2H-AgInO2 (space group P63/mmc) / HSE06 + SOC / undoped Seebeck coefficient at 900 K in the density-of-states scattering model -862 μV/K
Ag3S4Sb (space group #121) / r²SCAN + SOC (remark: The undoped crystal's own electrons and holes change the coefficient by 10 μV/K or more up to 10¹⁹ per cm³ at 600 K and up to 10¹⁹ at 900 K, and the second set's often at heavier doping and lower temperature too. Those values, of which some even have their sign reversed, hang on the gap, and on giving electrons and holes the same relaxation time. r2SCAN usually makes a gap too narrow. HSE06 gives these bands a gap of 1.16 eV) / undoped Seebeck coefficient at 300 K in the density-of-states scattering model -752 μV/K / undoped Seebeck coefficient at 600 K in the density-of-states scattering model -344 μV/K / undoped Seebeck coefficient at 900 K in the density-of-states scattering model -210 μV/K
As2BRb3 (space group #15) / r²SCAN + SOC / undoped Seebeck coefficient at 900 K in the density-of-states scattering model -990 μV/K
PdPS (palladium phosphide sulfide) (space group #60) / r²SCAN + SOC (remark: The undoped crystal's own electrons and holes change the coefficient by 10 μV/K or more up to 10¹⁹ per cm³ at 900 K, and the second set's often at heavier doping and lower temperature too. Those values, of which some even have their sign reversed, hang on the gap, and on giving electrons and holes the same relaxation time. r2SCAN usually makes a gap too narrow. HSE06 gives these bands a gap of 1.80 eV) / undoped Seebeck coefficient at 600 K in the density-of-states scattering model -734 μV/K / undoped Seebeck coefficient at 900 K in the density-of-states scattering model -479 μV/K
Ru3Sb2Zr2 (space group #160) / r²SCAN + SOC (remark: The undoped crystal's own electrons and holes change the coefficient by 10 μV/K or more up to 10¹⁸ per cm³ at 600 K and up to 10¹⁹ at 900 K, and the second set's often at heavier doping and lower temperature too. Those values hang on the gap, and on giving electrons and holes the same relaxation time. HSE06 gives these bands a gap of 1.15 eV) / undoped Seebeck coefficient at 600 K in the density-of-states scattering model 584 μV/K / undoped Seebeck coefficient at 900 K in the density-of-states scattering model 389 μV/K
Cu2HgSnS4 (space group I-42m) / HSE06 + SOC / undoped Seebeck coefficient at 600 K in the density-of-states scattering model -580 μV/K / undoped Seebeck coefficient at 900 K in the density-of-states scattering model -377 μV/K
AsSiTa (space group #129) / HSE06 + SOC / undoped Seebeck coefficient at 300 K in the density-of-states scattering model -2 μV/K / undoped Seebeck coefficient at 600 K in the density-of-states scattering model -6 μV/K / undoped Seebeck coefficient at 900 K in the density-of-states scattering model -5 μV/K
Cu2In2SeS3 (space group C2) / HSE06 + SOC / undoped Seebeck coefficient at 600 K in the density-of-states scattering model -889 μV/K / undoped Seebeck coefficient at 900 K in the density-of-states scattering model -579 μV/K